- CaBi₂ZrO₆ (R3), at p = 4.5 GPa: DFT (r2SCAN) (remark: without LO-TO splitting) ω_max(Γ) 666 1/cm
- Nb₄Pt (Fmmm): DFT-PBEsol bulk modulus K 203 GPa
- MgS2 (Pnnm): DFT-PBEsol atomic volume 19.1 Å³/atom
- Zr2NbMoN4 (Pmm2): MS-PBEl formation energy per atom -1.08 eV per atom
- In₂Al₃AsBi₄ (R3m), in the In₂Al₃AsSb₄ lattice: PET-OMAD-S (machine-learned potential) (remark: without LO-TO splitting) ω_max(Γ) 316 1/cm
- Zr₂TaVN₄ (P3m1): hybrid DFT (HSE06) (remark: doubtful: the average over energy may be far from the value at the Fermi level itself, and can even change the other way) average DOS within approximately ±0.2 eV of the Fermi level 0.247 states/eV per atom
- GdIr2Si2 (I4/mmm), -2% biaxial strain in the (001) plane: LDA+U magnetic moment 0.00 μB per atom
- NaK₂F₃ (I4/mmm): DFT (r2SCAN) atomic volume 16.9 Å³/atom
- KLaSe₂ (P3̄m1): PET-OMAD-S (machine-learned potential) elastic stiffness constant C44 13.11 GPa, VRH Poisson's ratio 0.289, longitudinal wave velocity of the polycrystalline aggregate 3.317 km/s, transverse elastic wave velocity in the polycrystal 1.807 km/s, ΘD (elastic) 189.2 K
- ZrCo₂Al (I4/mmm): DFT (LDA) average DOS within approximately ±0.4 eV of the Fermi level 0.731 states/eV per atom, spin polarization P close to the Fermi level 13.42 %, maximum spin magnetic moment on a single atom 0.404 Bohr magnetons
- HgZn₂S₃ (R3m): DFT (r2SCAN) atomic volume 21.6 Å³/atom
- Ba2SrRe2O8 (R-3m): PET-OMat-S (machine-learned potential) (remark: not the ground state) max. Γ phonon freq. (computed cell) 811.4 1/cm
- Ti₂Ge₃C₅ (R3m): PET-OMAD-S (machine-learned potential) bulk modulus K 169 GPa
- Ba₂SH₂ (P3̄m1): r2SCAN+D3(BJ) εs 10.1
- Ag₂VPO₆ (C2/m), at p = 8 GPa: DFT (r2SCAN) εs 13.0
- RbNa₂CuS₂ (I4/mmm): MACE-MPA-0 (machine-learned potential) atomic volume 27.7 Å³/atom